First-principles data

| compound | symmetry | case | theory | remark | result |
|---|---|---|---|---|---|
| Sc2RuNi | P4/mmm | - | PET-OMat-S (machine-learned potential) | - | minimum optical phonon frequency ω_min at the Γ point (imaginary modes negative) 139.5 cm⁻¹ |
| Ti2TaRe3 | P3m1 | - | PBEsol | - | minimum optical phonon frequency ω_min at the Γ point (imaginary modes negative) 130.4 cm⁻¹; phonon contribution to the basal-plane electrical resistivity at 300 K 11.96 μΩ cm; c-axis electron-phonon resistivity at 300 K 12.31 μΩ cm; e-ph coupling constant 0.274; 300 K electron mean free path 9.966 nm |
| GeSi3 | P3m1 | under an applied pressure of 4 GPa | MVS | - | calculated minimum direct band gap 1.494 eV |
| Sr2FeO2F2 | I4/mmm | -1.2% uniaxial strain along [110] | optB88-vdW | - | density of states N(E) averaged over approximately E_F ± 0.2 eV 0.341 states/eV per atom; spin polarization near E_F -75.90 %; maximum local spin moment 2.903 μB |
| BaLuPd2Ga2 | P-3m1 | - | HSE06 | without LO-TO splitting | highest optical phonon frequency at Γ 179 cm⁻¹ |
| In4GaPAs4 | Imm2 | - | HSE06 | - | electron effective mass m* 0.04 mₑ |
| scheelite ScVO4 | - | +1.5% (001) biaxial strain, out-of-plane dimension fixed | r2SCAN | - | ⟨d_NN⟩ 1.817 angstrom; shortest V nearest-neighbour distance 1.734 angstrom; largest V–ligand distance in the first coordination shell 1.734 angstrom |
| LaAuSe2 | Pnnm | biaxial ε_∥ = -3%, (010) plane | PET-OMat-S+D3(BJ) (machine-learned potential) | - | minimum optical phonon frequency ω_min at the Γ point (imaginary modes negative) -29.25 cm⁻¹ |
| IrSbS | P213 | cell parameters taken from CoSbS | DD-r2SCANH | - | calculated band gap 1.86 eV |
| InAl5As6 | C222 | - | PBEsol | - | minimum optical phonon frequency ω_min at the Γ point (imaginary modes negative) 64.59 cm⁻¹; average electronic part of the relative permittivity 10.17; directionally averaged lattice thermal conductivity κ_L at 300 K 23.13 W/m-K; direction-averaged lattice contribution to the thermal conductivity at 300 K with every element isotopically pure 23.16 W/m-K; long-wavelength index of refraction (isotropic average) 3.189 |
| BaCaAu4Si4 | Cmmm | - | SevenNet-0 (machine-learned potential) | - | polycrystalline transverse sound velocity 1.419 km s⁻¹; elastic Debye temperature θ_D 174.3 K |
| SnSc4Te7 | P-3m1 | - | HISS | - | calculated minimum direct band gap 1.580 eV |